Computed values

an O vacancy in a stack of amorphous HfO2 and amorphous SiO2 between TiN(001) electrodes with 1.7 more O per nm², 4.1 Å from the electrode's outer plane at interface 2 (with the amorphous SiO2), in the amorphous SiO2, at a site bonded to 2 Si, 8.6×10¹³ per cm²
functional: hybrid DFT (HSE06)
remark: one site in one model
number of electrons transferred from the defect to the electrode (Bader): 0.02
minimum Si–Si separation across the vacancy: 2.40 Å

L10 TiGa, crystal structure from r2SCAN
functional: DFT (r2SCAN)
ρ₀λ product along a (constant mean free path approximation): 8.87 ×10⁻¹⁶ Ω m²
product of bulk resistivity and electron mean free path for current along c, with constant mean free path: 12.6 ×10⁻¹⁶ Ω m²
ρλ (constant λ, from direction-averaged σ): 9.84 ×10⁻¹⁶ Ω m²

a shorted capacitor of polar (Pca21) Hf0.5Zr0.5O2 (111) between Ru(0001) electrodes, 6 cation planes thick, ordered alloy, hcp Ru strained to fit the film, abrupt single-domain model, polarization counted from cubic fluorite, with W in place of all the outermost cations and 1 O added for each outermost cation at its top interface, polarized toward the top interface, planes counted from the interface that the polarization points away from
functional: r2SCAN+rVV10
remark: not checked against measurements; the film became distorted at an interface
layer-averaged cation Bader charge (cation layer 1): 2.56 e
layer-averaged cation Bader charge (cation layer 2): 2.67 e
layer-averaged cation Bader charge (cation layer 3): 2.67 e
layer-averaged cation Bader charge (cation layer 4): 2.67 e
layer-averaged cation Bader charge (cation layer 5): 2.67 e
layer-averaged cation Bader charge (cation layer 6): 2.50 e

the gas-phase dissociative ionization e⁻ + tmeda → CH3NCH2CH2N(CH3)2⁺ (rearranged) + CH3 + 2 e⁻, parent molecule: tetramethylethylenediamine
functional: ωB97M-V//ωB97X-D3(BJ)
thermochemical threshold E_th(0 K): 8.06 eV

amorphous form of HfF4, reaction Hf* + 4 F* + 4 HI(g) → Hf vacancy + HfI4(g) + 4 HF(g) at a top Hf atom (originally bonded to 6 F), surface area of 1.39 nm² per cell
functional: r2SCAN+rVV10
remark: this method missed its lab check on which materials etch; one site of one small amorphous model
overall reaction energy, normalised to the number of atoms removed: 4.30 eV

pair of neutral Na and Y atoms in vacuum, lowest potential curve found, separated-atom asymptote set to zero
functional: scalar-relativistic ωB97M-V
remark: not checked against measurements
pair interaction energy at an interatomic distance of 3 Å: -0.090 eV

amorphous-phase Ga2O3, Ga atom (bonded to 5 O; 3.19 Å from the defect) at interstitial H (charge -1; as H on metal; nearest metals Ga at 1.6 Å, Ga at 2.8 Å, Ga at 2.9 Å, Ga at 3.0 Å and Ga at 3.2 Å)
functional: DFT (r2SCAN)
remark: such values missed their lab check; a learned potential made the glass; usually not the lowest form at this charge
⁷¹Ga quadrupolar coupling constant C_Q: -11.3 MHz
quadrupolar asymmetry parameter η_Q: 0.13

a-InGaZnO4 at a low density of 5.24 g/cm³, O atom (bonded to 2 Ga and 1 Zn; 3.34 Å from the defect) at an O vacancy (charge 0; the missing O was bonded to 2 Ga and 1 Zn; nearest metals Ga at 1.4 Å, Ga at 1.6 Å, Zn at 2.2 Å, Ga at 3.3 Å and In at 3.3 Å)
functional: HSE06 on r2SCAN geometries
remark: such values missed their lab check; a learned potential made the glass
¹⁷O quadrupolar coupling constant C_Q: 4.00 MHz

tetragonal BaAg2As2 [I4/mmm], crystal structure from r2SCAN
functional: DFT-PBEsol
mean Fermi velocity v_F: 4.70 ×10⁵ m/s

P42/mnm SnO2 with [Bi_Sn] = 1.1×10²¹ cm⁻³ (4.17% of Sn sites), periodic charge-neutral doping, pristine r2SCAN lattice constants, SOC not included
functional: DFT (r2SCAN)
remark: not checked against measurements; its carriers are neither clearly free nor bound
total magnetization per dopant atom: 0.88 μ_B
site-projected magnetic moment of Bi: 0.24 μ_B
magnetic moment on the ligands of Bi: 0.52 μ_B

non-crystalline In–Ga–Zn oxide with [In]:[Ga]:[Zn] = 2:1:2, Ga atom (bonded to 4 O; 3.80 Å from the defect) at an O vacancy (charge 0; the missing O was bonded to 2 In, 1 Ga and 1 Zn; nearest metals Zn at 1.5 Å, In at 1.9 Å, Ga at 2.5 Å, In at 2.6 Å and Zn at 3.1 Å)
functional: DFT (r2SCAN)
remark: not checked against measurements; a learned potential made the glass; with the core hole its sign may differ
initial-state contribution to the Ga 1s binding energy shift from the average over Ga atoms in the defect-free film: -0.12 eV
Ga 1s binding energy shift without final-state effects, relative to the same atom in the absence of the defect: -0.10 eV

hydroxylated α-cristobalite SiO2(101) (4.9 OH/nm², single silanols), etch step (*CH2)(*O)2SiF + HF(g) + HF(g) → (*CH2)(*O)SiF2 + *OH + HF(g) (HF breaking the Si-O back bond, with a second HF as the proton's relay; CH2 in place of one of the site's O neighbours), simulation cell of 1.63 nm²
functional: r2SCAN+rVV10
remark: not checked against measurements; a better way to the gas may need less
desorption energy E_des of the volatile product: 0.57 eV

the gas-phase reaction Hf(MeCp)2Me(OMe) + H2O → Hf(MeCp)2(OH)(OMe) + CH4
functional: ωB97M-V//PBE0-D3(BJ)
remark: not checked against measurements; the barrier from the reactants' complex may be much higher
single-step enthalpy barrier at 298 K from separated reactants: 52.4 kJ mol⁻¹
Gibbs free energy of activation at 298 K and 1 bar (one step, relative to separated reactants): 103 kJ mol⁻¹
Gibbs free energy of activation at 500 K and 1 bar (one step, relative to separated reactants): 137 kJ mol⁻¹
Gibbs free energy of activation at 700 K and 1 bar (one step, relative to separated reactants): 169 kJ mol⁻¹

gas-phase reaction SbH2(NHtBu) → SbH2(NH2) + Me2C=CH2
functional: PBE0-D3(BJ)
imaginary frequency of the transition state (absolute value): 1195 1/cm
interatomic distance between carbon and hydrogen in the transition state, for the bond that breaks: 1.688 Å
interatomic distance between nitrogen and carbon in the transition state, for the bond that breaks: 1.577 Å
interatomic distance between nitrogen and hydrogen in the transition state, for the bond that forms: 1.143 Å

non-crystalline In–Ga–Zn oxide with [In]:[Ga]:[Zn] = 1:2:1, Zn atom (bonded to 5 O at 1.90 to 2.49 Å), melt-quench model no. 1, without defects
functional: HSE06 on r2SCAN geometries
remark: such values missed their lab check; a learned potential made the glass
⁶⁷Zn quadrupolar coupling constant C_Q: -29.3 MHz

reaction Rh(C2H4)2Cp(g) + 2 Al(CH3)3(g) → RhAl(s) + AlCp(g) + 3/2 CH2CHCCH(g) + 2 C2H4(g) + 6 H2(g)
functional: ωB97M(2) with measured sublimation enthalpies and rev-vdW-DF2's formation energy of the solid
remark: the same calculation in ωB97M-V missed its lab check
enthalpy of reaction at 298 K: 5.00 eV

cubic CuBe [Pm-3m]
functional: RPBE
remark: not checked against measurements
product of bulk resistivity and electron mean free path, ρ₀λ, for constant mean free path: 6.56 ×10⁻¹⁶ Ω m²

C2H2 adsorbed on hydroxylated m-HfO2(-111), 2.3 terminal + 2.3 bridging OH nm⁻², 0.76 intact molecules per nm²
functional: r2SCAN+rVV10
remark: a bond of the surface opens
shortest adsorbate–surface C–Hf distance: 2.27 Å
shortest adsorbate–surface C–O distance: 1.41 Å
maximum change in C–C bond length upon adsorption: 0.129 Å
largest adsorption-induced change in C-H bond length: 0.028 Å

an O vacancy in a stack of amorphous HfO2 between W(110) electrodes, 1.2 Å from the electrode's outer plane at interface 1, at a site bonded to 1 Hf + 3 W, 8.8×10¹³ per cm²
functional: hybrid DFT (HSE06)
remark: one site in one model; only its sign was checked against measurements
electron Schottky barrier shift (positive if the effective work function rises): 0.08 eV

BCl2 on unpassivated, bare Cu(111), 1.14 intact molecules per nm²
functional: r2SCAN+rVV10
remark: a lower site may have been missed
sum of the net atomic Bader charges over the adsorbate: -0.28 e
adsorbate-induced work-function shift, Δφ: 0.03 eV
modulus of the adsorbate's Hirshfeld-projected spin magnetic moment: 0.00 μ_B

clean (100) surface of tungsten, one impact of a neutral 15 eV He atom, target at 0 K, bombarded at normal incidence, line of incidence 0.93 Å from W in the surface plane and 1.44 Å from W 1.5 Å beneath it, depth zero at the highest host atom, negative on the vacuum side
functional: r2SCAN molecular dynamics
remark: one trajectory, not a mean
instantaneous projectile kinetic energy (t = 16.4 fs): 10.98 eV
instantaneous projectile kinetic energy (t = 19.4 fs): 7.91 eV
instantaneous projectile kinetic energy (t = 32.8 fs): 7.18 eV
instantaneous projectile kinetic energy (t = 40.3 fs): 3.16 eV
instantaneous projectile kinetic energy (t = 49.6 fs): 11.91 eV
instantaneous projectile kinetic energy (t = 60.2 fs): 12.95 eV

the gas-phase dissociative electron attachment e⁻ + SeH(iPr) → Se(iPr)⁻ + H
functional: r2SCAN-D4//ωB97X-D3(BJ)
remark: not checked against measurements
thermochemical threshold E_th(0 K): 1.35 eV

non-crystalline In–Ga–Zn oxide with [In]:[Ga]:[Zn] = 1:1:2, O atom (bonded to 1 Ga and 2 Zn; 3.27 Å from the defect) at interstitial H (charge +1; as a hydroxyl; nearest metals Ga at 2.4 Å, Ga at 2.6 Å, In at 2.8 Å, Zn at 3.1 Å and In at 3.3 Å)
functional: HSE06 on r2SCAN geometries
remark: such values missed their lab check; a learned potential made the glass
¹⁷O quadrupolar coupling constant C_Q: 5.10 MHz

SiO_ads on molybdenum (110)
functional: detailed balance with unit sticking on optB88-vdW//rev-vdW-DF2
remark: the same calculation in rev-vdW-DF2 missed its lab check on binding energies
log10 of the thermal desorption rate constant k_des in s⁻¹ at 200 °C: -17.6
log10 of the thermal desorption rate constant k_des in s⁻¹ at 300 °C: -11.7
log10 of the thermal desorption rate constant k_des in s⁻¹ at 400 °C: -7.6

Cu substitutional at the Se site of freestanding single-layer 2H-WSe2
functional: hybrid DFT (HSE06)
remark: such values missed their lab check
trap level E_t − E_v (+/0): 0.60 eV
trap depth E_c − E_t (+/0): 1.47 eV
ε(+1/0) − E_vac: -4.87 eV
trap level E_t − E_v (0/−): 1.57 eV
trap depth E_c − E_t (0/−): 0.51 eV
ε(0/-1) − E_vac: -3.91 eV

gaseous Ru(CO)3(NH3)⁻, doublet, anion of: amminetricarbonylruthenium
functional: ωB97X-D3(BJ)
shortest center-to-ligand Ru-C distance: 1.841 Å
maximum centre-to-ligand Ru–C distance: 1.873 Å
Ru–N distance: 2.313 Å
smallest carbon–ruthenium–carbon angle: 94 degrees
largest C–Ru–C bond angle: 124 degrees
smallest carbon–ruthenium–nitrogen angle: 100 degrees

clean ruthenium (0001) surface, bis(ethylcyclopentadienyl)ruthenium adsorbed on a full inhibitor layer of benzaldehyde (bound by benzaldehyde → C7H5O* + ½ H2; 2.5 per nm²), less one molecule per cell,, A = 1.57 nm² per cell
functional: r2SCAN+rVV10
remark: not checked against measurements
energy change on adsorption of the intact molecule (negative if bound): -1.23 eV

OSG network (SiCOH) of composition Si27C18O45H54 with 1.5 silicon atoms per CH3 group, one H2O molecule, closest guest–host pair H···O at 2.07 Å, in one cell's bottleneck centred 1.61 Å from the nearest atom of the glass without the guest
functional: transition-state theory on r2SCAN+rVV10
remark: not checked against measurements; the glass is a bond-switching model; a lower path may be missing; uncertain by an order of magnitude or more; a real film may be far more permeable
log10 of that cell's dilute-gas permeability in mol/(m s Pa) at 200 °C: -13.8
log10 of that cell's dilute-gas permeability in mol/(m s Pa) at 400 °C: -14.0

4H-SiC, complex of a vacancy on the C sublattice and B incorporated on the Si sublattice (V_C–B_Si), on the hexagonal site of C and the quasi-cubic site of Si, magnetic moment 0 μB at charge +1 and 1 μB at charge 0, metastable configuration at charge +1
functional: DFT (r2SCAN)
remark: such barriers missed their lab check, and real ones can be far lower
ΔE_b for electron capture, q = +1 (classical, from potential energy curves along the configuration coordinate): 0.27 eV
Marcus barrier height for electron trapping at the defect with charge +1: 0.13 eV
hole capture barrier E_b (classical, CCD, initial charge state q = 0): 0.97 eV
Marcus-theory energy barrier to hole capture, initial charge 0: 0.86 eV

orthorhombic Pca2₁ Hf0.5Zr0.5O2, (001) film with ε_xx = ε_yy = 0% in the film plane, one quasirandom Hf16Zr16O64 supercell, monodomain, index 1 for the long axis, index 3 for the polarization direction relative to fluorite
functional: DFT (LDA)
remark: not checked against measurements
33 component of the piezoelectric stress tensor e: -1.61 C m⁻²
31 component of the piezoelectric stress tensor e: -1.24 C m⁻²
32 component of the piezoelectric stress tensor e: -1.53 C m⁻²
15 component of the piezoelectric stress tensor e: -0.17 C m⁻²
24 component of the piezoelectric stress tensor e: 0.74 C m⁻²

gas-phase reaction CH3CH2OH + Si(OCH3)(OSiH3)3 → CH3OH + Si(OSiH3)3(OCH2CH3), second reactant: a molecular model of a methoxy group; surface modeled: silica
functional: transition-state theory with Eckart tunneling on ωB97M-V//ωB97X-D3(BJ)
remark: not checked against measurements
common logarithm of the limiting high-pressure reaction probability per collision at 100 °C: -17.9
common logarithm of the limiting high-pressure reaction probability per collision at 200 °C: -15.8
common logarithm of the limiting high-pressure reaction probability per collision at 300 °C: -14.3
common logarithm of the limiting high-pressure reaction probability per collision at 400 °C: -13.2

a-Ta2O5 with a surface OH coverage of 4.7 per nm², H2O adsorbed on a full inhibitor layer of butylphosphonic acid (bound by BuPO3H2 + OH* → PC4H10O3* + H2O; 4.7 per nm²), A = 1.27 nm² per cell
functional: transition-state theory on optB88-vdW//r2SCAN+rVV10
remark: r2SCAN+rVV10 missed its lab check on layers' densities and losses; one patch of a glass that a learned potential made; the reference surface relaxed to a lower form; the slab has a lower form
Arrhenius activation energy of molecular desorption at 250 °C: 0.55 eV
lg(k_des/s⁻¹), molecular desorption, T = 150 °C: 9.4
lg(k_des/s⁻¹), molecular desorption, T = 250 °C: 10.6
lg(k_des/s⁻¹), molecular desorption, T = 350 °C: 11.5
lg(k_des/s⁻¹), molecular desorption, T = 450 °C: 12.1